Sc₃OsC₄ (Immm); DFT-r2SCAN (remark: not checked against measurements; the lattice has imaginary phonons at 295 K in one or more functionals); share of the projected density of states at the Fermi level (Sc s orbitals) 1 %; share of the projected density of states at the Fermi level (Sc p orbitals) 1 %; share of the projected density of states at the Fermi level (Sc d orbitals) 33 %; share of the projected density of states at the Fermi level (Os s orbitals) 1 %; share of the projected density of states at the Fermi level (Os p orbitals) 1 %; share of the projected density of states at the Fermi level (Os d orbitals) 26 %